Computed values

Task: estimate the DD-PBE0 on HSE06 geometries result for a defect pair of N replacing C and a C vacancy (N_C–V_C) in 4H-SiC (P63mc, No. 186) (4H polytype, charge 0, spin 1/2, on the hexagonal site of C and the quasi-cubic site of C, about Cs symmetry, nucleus: Si with 4 C at 1.87 to 1.90 Å, 3.06 Å from the atom with the most spin, mean of 2 alike).
Answer: net spin on the atom (in its Voronoi cell) 0.012 electrons

Q: What does rev-vdW-DF2 give for the CH3CH(CH3)NCCH2 adsorbate on the Ni/Si-terminated NiSi(111) facet (remark: this method missed its lab check)?
A: The adsorption energy (negative if bound) is -2.68 eV and the formation energy (against CH4(g), NH3(g) and H2(g)) is 3.48 eV.

Q: What does HSE06 ΔSCF on r²SCAN+rVV10 geometries give for an O atom (in CH4InO; bonded to H and In, and to Zn of the surface) of the adsorbed product of the step O-InMe2* + H2O → O-InMe(OH)* + CH4 (earlier: InMe3 binds at O-H and loses Me as CH4) on hydroxylated wurtzite ZnO(0001), with 5.6 bridging OH per nm² (coverage 0.92 per nm²) (remark: not checked against measurements; the slab has an unscreened polarization field; the product may have lower forms)?
A: The core-level O 1s binding-energy shift (relative to O bonded to 2 H in gaseous H2O) is -5.21 eV.

Q: What does binary-encounter-Bethe (BEB) theory on Hartree-Fock orbitals with an ωB97M-V threshold give for gaseous Ta(OH)3 (name: trihydroxotantalum) (remark: not checked against measurements; Hartree-Fock's electronic state may differ from DFT's)?
A: The total electron-impact ionization cross section at 8 eV is 0.644 Å², the total electron-impact ionization cross section at 10 eV is 1.42 Å², the total electron-impact ionization cross section at 12 eV is 2.03 Å², the total electron-impact ionization cross section at 15 eV is 2.89 Å², the total electron-impact ionization cross section at 20 eV is 4.82 Å² and the total electron-impact ionization cross section at 30 eV is 7.64 Å².

Q: What does GGA-PBEsol give for a freestanding 0.9-nm-thick (111)-oriented thin film of cubic Pt (Fm-3m, No. 225) (4 monolayers)?
A: The density of states at the Fermi level is 2.24 states/(eV atom).

Task: estimate the r²SCAN+rVV10 on r²SCAN geometries result for an additional ruthenium atom in the amorphous Ga2O3 matrix (charge: +3, configurational average over supercells) (remark: not checked against measurements; a learned potential made the glass; a saddle is unconfirmed; a lower path may be missing).
Answer: barrier to migrate 10 Å from its lowest site 4.54 eV

Q: What does r²SCAN ΔSCF on r²SCAN+rVV10 geometries give for a surface Rh atom (bonded to 9 Rh, and to Si of the adsorbate; 0.1 Å above the adsorbate-free surface's top heavy atom) beside reacted SiMeCl3 (split into CH3Cl2Si (on Rh) and Cl (on Rh)) on adsorbate-free Rh (111) facet (1.01 nm⁻² coverage) (remark: its lab check passed, but had no case like this; other products may be lower)?
A: The core-level Rh 3d5/2 binding energy (from the Fermi level, calibrated to one measured line) is 307.21 eV, the core-level Rh 3d5/2 binding-energy shift (relative to the substrate's own line) is -0.01 eV, the initial-state part of the Rh 3d5/2 shift (relative to the substrate's own line) is -0.36 eV and the final-state (screening) part of the Rh 3d5/2 shift (relative to the substrate's own line) is 0.35 eV.

Q: What does HISS give for hydrogen interstitial defect in a-In-Zn-O, In/Zn = 1/2 (site-averaged, E_F at the CBM, relative to ½H2) (remark: a learned potential made the glass; not checked against measurements; some of its traps are shallow in r2SCAN, and may ionise in a larger cell)?
A: The formation energy (charge -1) is 0.56 eV and the formation energy (charge -1, counting only the hydride at -1) is 0.83 eV.

Q: What does ωB97M-V/SMD//B3LYP-D4 give for the reaction of the F⁻ anion with ZrF3–OZr(OH)3 (model compound for ZrO2) that cleaves the Zr–O linkage in water (with 3 extra explicit water molecules and 1 M etchant, route where the new group first attaches to the metal) (remark: this method missed its lab check; the metal has fewer neighbors than in many solids, so may react far more easily than its film; the metal may hold too few waters; ωB97M-V's barriers on metals are below measured ones; forms with a further bridge, which can be much lower, were left out)?
A: The Gibbs energy barrier at 25 °C (largest rise from the reactants or any minimum reached first) is 69.2 kJ/mol and the log10 of the Eyring rate per bond in s⁻¹ (25 °C, 1 mol/L of etchant) is 0.7.

Q: What does r2SCAN meta-GGA give for an O atom (bonded to 1 In, 1 Ga and 1 Zn; 3.58 Å from the defect) at interstitial H (charge +1; as a hydroxyl; nearest metals In at 2.6 Å, In at 2.6 Å, Ga at 2.8 Å, Zn at 3.4 Å and In at 3.5 Å) in low-density a-InGaZnO4 (ρ = 4.75 g/cm³) (remark: not checked against measurements; a learned potential made the glass; without the cell's charged background, about 0.2 eV higher per unit of positive charge; with the core hole its sign may differ)?
A: The initial-state O 1s binding-energy shift (relative to its element's mean in the defect-free film) is 0.21 eV and the initial-state O 1s binding-energy shift (relative to the same atom without the defect) is 0.21 eV.

Task: estimate the r²SCAN+rVV10//rev-vdW-DF2 result for the fragmentation NH2NH(a) → NH2(a) + NH(a) on (10-11)-oriented ε-TaN with nitrogen termination (remark: not checked against measurements).
Answer: reaction energy (each species adsorbed separately) -3.13 eV

Q: What does r²SCAN+rVV10 give for octafluorocyclobutane adsorbed on W(110), with half a layer of O in threefold hollows (2×1) (not dissociated, surface concentration 0.88E14 cm-2) (remark: not checked against measurements)?
A: The adsorption energy (negative if bound) is -0.48 eV.

Q: What does RPA@PBEsol//r²SCAN+rVV10 give for acetic acid adsorbed on amorphous SiO2 with 4.1 OH per nm² (not dissociated, surface concentration 0.69E14 cm-2) (remark: the same calculation in CCSD(T)-corrected RPA+rSE missed its lab check; one small patch, and a learned potential made the glass; the surface is metastable, as it has a lower form)?
A: The adsorption energy (negative if bound) is -0.88 eV.

Task: estimate the PBEsol on r²SCAN+rVV10 geometries result for a freestanding (101)-oriented rutile SnO2 (P42/mnm) film 6 cation layers thick (O → 2 Cl substitution, 1 per 27 Å² on each side) (remark: not checked against measurements).
Answer: surface energy (mean of both faces, relative to the crystal and free HCl and H2O at 0 K) 0.7 J/m², energy relative to the bulk rutile (P42/mnm) phase and free HCl and H2O at 0 K 203.4 meV per cation, energy change from the bare film (per O replaced by 2 Cl, taking up HCl and giving off H2O, negative if favorable) -1.421 eV and magnitude of the difference between its faces' vacuum levels 0.01 eV

Q: What does HSE06 on r²SCAN geometries give for an O atom (bonded to 2 In and 2 Ga; 3.40 Å from the defect) at interstitial H (charge +1; as a hydroxyl; nearest metals In at 2.7 Å, Ga at 2.7 Å, In at 2.7 Å, In at 2.8 Å and In at 2.9 Å) in amorphous In-Ga-Zn oxide (In:Ga:Zn = 4:1:1) (remark: such values missed their lab check; a learned potential made the glass)?
A: The quadrupole coupling C_Q of ¹⁷O is 2.96 MHz.

Task: estimate the r²SCAN+rVV10 with HSE06 band edges result for Mn replacing W (Mn_W) in 2H-WS2 (using elemental reference phases for the atomic chemical potentials) (remark: not checked against measurements).
Answer: formation energy with Fermi level in mid gap 1.99 eV and most stable charge with Fermi level in mid gap 0.00 e

Task: estimate the PBEsol ΔSCF on r²SCAN+rVV10 geometries result for a C atom (in C12H33HfN4; bonded to 2 H, N and C; C-N 1.48 Å, C-C 1.51 Å) of reacted Hf(NEtMe)4 (turned into C12H33HfN4 (with H from the slab, on O)) on Si(100)-(2×1), with one OH and one H on each dimer, and every OH on the same side of the row (coverage 0.42 per nm²) (remark: its lab check passed, but had no case like this; other products may be lower).
Answer: core-level C 1s binding energy (from the vacuum level of the adsorbate-free surface, calibrated to one measured line) 290.59 eV

Q: What does HSE06 hybrid DFT give for near-interfacial oxygen vacancy in the GeO2/Ge(001) system (Ge side of interface 2, 0.8 Å in, site bound to 2 Ge) (remark: one site in one model)?
A: The net spin moment (charge state -2) is 0.00 μB and the shortest distance across the vacancy, Ge-Ge (charge state -2) is 2.83 Å.

Task: estimate the HSE06 hybrid DFT result for a Si dangling bond (backed by two O and one Si) with added F near the interface of SiO2 on Si(111) (z = 1.4 Å into amorphous SiO2, with z = 0 at interface 1) (remark: one site in one model; the site was built around H, so may be tight; a lower structure may be missing; not checked against measurements).
Answer: binding energy (positive if bound) relative to a free F atom (charge 0 before and after) 6.60 eV, binding energy (positive if bound) relative to a free F atom (Fermi level at the VBM of Si) 5.96 eV, binding energy (positive if bound) relative to a free F atom (Fermi level at mid-gap of Si) 6.52 eV and binding energy (positive if bound) relative to a free F atom (Fermi level at the CBM of Si) 6.60 eV

Q: What does BEEF-vdW on rescaled rev-vdW-DF2 geometries give for substitutional O at a top-layer Al site of the Al-terminated RuAl(100) surface (optimized geometry has O off its nominal site) (remark: the same calculation in rev-vdW-DF2 missed its lab check on pure metals; metastable, as the impurity lies lower away from the site)?
A: The substitution energy (O taken from gaseous H2O minus H2, Al returned to solid Al) is 2.16 eV and the segregation energy (from the like site 5.8 Å deep, negative if this site is favored) is -2.78 eV.

Q: What does harmonic transition-state theory on rev-vdW-DF2 give for the ring → chain transition of a C6 cluster adsorbed on the silicon-terminated (10-12) face of TaSi2 (chain-C6: a chain of bare carbon atoms, ring-C6: a ring of bare carbon atoms) (remark: this method missed its lab check on barriers; the surface itself rearranges)?
A: The log10 of the forward rate constant in s⁻¹ (200 °C) is 7.2, the log10 of the forward rate constant in s⁻¹ (300 °C) is 8.3, the log10 of the forward rate constant in s⁻¹ (400 °C) is 9.1 and the log10 of the backward rate constant in s⁻¹ (300 °C) is -0.6.

Task: estimate the RPBE result for a Si DB with three O nearest neighbours near the interface of SiO2/4H-SiC, polar faces (4.6 Å into the amorphous SiO2 from interface 1, the Si face, (0001), of 4H-SiC against SiO2, total charge 0, reaction: Si• + H2O → Si-OH + H) (remark: one path at one site in one model; a higher saddle may be missing; more than one step, with one saddle converged; not checked against measurements).
Answer: energy of the transition state relative to the neutral dangling bond alone and H2O in the gas 0.60 eV

Task: estimate the harmonic transition-state theory on optB88-vdW//rev-vdW-DF2 result for Al(CH3)2ClF_ad → Al(CH3)2F_ad + Cl_ad on Al-terminated γ-TiAl (110) (remark: the same calculation in rev-vdW-DF2 missed its lab check on barriers).
Answer: log10 of the forward rate constant in s⁻¹ (200 °C) 7.0, log10 of the forward rate constant in s⁻¹ (300 °C) 7.9, log10 of the forward rate constant in s⁻¹ (400 °C) 8.6 and log10 of the backward rate constant in s⁻¹ (300 °C, per site at unit coverages) 11.4

Q: What does r²SCAN+rVV10 give for polar orthorhombic (Pca21) HfO2 with Al on 3.12% of the cation sites and F on 1.56% of the anion sites (stress-free, one quasi-random Hf31AlO63F cell, uniform polarization reversal with the polar and spacer layers swapping roles) (remark: not checked against measurements)?
A: The switching barrier is 77.6 meV per formula unit, the energy of the reversed state relative to the start, with the dopants left in place is 14.6 meV per formula unit and the spontaneous polarization (half the charge switched along c) is 50.2 μC/cm².